First-principles data

| Compound | Symmetry | Case | Theory | Remark | Result | lab value |
|---|---|---|---|---|---|---|
| aluminum antimonide (AlSb) | F-43m | - | DFT-PBE | - | unit-cell parameter a 6.232 angstrom; density 4.082 g/cm3; ⟨d_NN⟩ 2.699 angstrom; mean bond length at the Al site for 4-fold coordination 2.699 angstrom | a = 6.13 Å (zincblende, 293 K), density = 4.26 g/cm³ (300 K) |
| CoCu₂ | Fm-3m | (311)-oriented surface, 4.9 Å film | MACE-MPA-0 (machine-learned potential) | - | E_surf 0.30 J/m² | - |
| Cu₅Ag₃ | I4/mmm | - | EAM (force field) | - | bulk modulus K 143 GPa | - |
| LaSi₂TaO₈ | I-4m2 | (100)-oriented surface, 10.3 Å film | DFT-PBEsol | - | ⟨d_NN⟩ 1.732 angstrom; slab thickness between the outermost nuclei 9.247 angstrom; shortest interatomic distance 1.592 angstrom | - |
| orthorhombic lanthanum tantalate | - | - | DFT-PBE | - | calculated smallest valence-to-conduction band gap at the same k-point 3.574 eV | - |
| Ba2ScTaS6 | R-3 | (11-20) surface, 14.1 Å film | WC | - | electron affinity (EA) 4.96 eV | - |
| TiAl | P-6m2 | (11-20) surface, 4.3 Å film | DFT-PBE | - | WF 3.76 eV | - |
| Nb₂P₂SeS | Imm2 | - | DFT-r2SCAN | doubtful: it includes the strain energy of another functional's geometry | ΔE_mix vs. Immm NbPSe and Immm NbPS 12.44 meV/atom | - |
| VWMoSi₆ | Fmm2 | (100)-oriented surface, 4.5 Å film | DFT-PBE | - | ⟨d_NN⟩ 2.499 angstrom; slab thickness between the outermost nuclei 2.593 angstrom; shortest interatomic distance 2.453 angstrom | - |
| tungsten (W) | - | (001) thin film, about 8 Å thick, with Ag for the outermost W | PBE+rVV10L | - | WF 4.39 eV | - |
| calcium monosilicide (CaSi) | - | (100) thin film, about 11 Å thick, with Sr for the outermost Ca | DFT-PBEsol | - | N(E) within ~0.2 eV of E_F 0.524 states/eV per atom | - |
| PdSeS | Pca2₁ | (100)-oriented surface, 5.8 Å film | DFT-PBE | doubtful: it includes the strain energy of another functional's geometry | E_surf 0.30 J/m² | - |